Formula & Case & Theory & Remark & Result \\
\hline
otherwise H-terminated Si(110) & band of the symmetric Ga-Cl stretch of Cl bonded to Ga (mixed with the Si-Ga stretch of Ga bonded to two Cl and Si; motion of the slab's own bonds; one mode per cell) at the reacting site after the step GaCl3(g) → GaCl2* + Cl* (at two bonded surface atoms (bare Si and bare Si)), supercell cross-section 1.3 nm² & DFT (PBEsol) & the product may have lower forms; less sure, as it couples to atoms that were held & harmonic wavenumber 418 cm-1 \\
α-cristobalite SiO2(101) with 4.9 single silanols per nm² & band of the bend of CH bonded to two C and Hf (the 4th highest in wavenumber of 5 such; 2 modes per cell) at the reacting site after the step O-Hf(C5H5)(NMe2)(OH)* + H2O → O-Hf(C5H5)(OH)2* + HNMe2 (earlier: HfCp(NMe2)3 binds at O-H and loses NMe2 as HNMe2, then H2O replaces the grafted group's NMe2 with OH, releasing HNMe2), 1.6 nm² cell & DFT (PBEsol) & such values missed their lab check in r2SCAN+rVV10; the product may have lower forms & harmonic wavenumber (intensity-weighted mean) 880 cm-1 \\
β-Si$_{3}$N$_{4}$(0001) with 6.0 OH/nm² and 6.0 NH/nm² & band of the bend of OH bonded to Si (3 modes per cell) at the reacting site after the step O-H* + Hf(NMe2)4 → O-Hf(NMe2)3* + HNMe2, supercell cross-section 1.5 nm² & rev-vdW-DF2 & such values missed their lab check in r2SCAN+rVV10; the product may have lower forms & harmonic wavenumber (intensity-weighted mean) 1030 cm-1 \\